First-principles data

Calculations on Mg on Al's site at the P core of the 30° Shockley partial in AlP (F-43m) (Burgers vector 1/6⟨112⟩, line along ⟨110⟩, glide plane (111), core structure: glide set, with its core atoms paired along the line, one defect per 15.5 Å of line) with DFT (r2SCAN) yield a shortest interatomic distance from Mg in the bulk crystal (charge state -1) of 2.48 angstrom and a Löwdin charge of Mg in the bulk, charge state -1 of 1.45 e.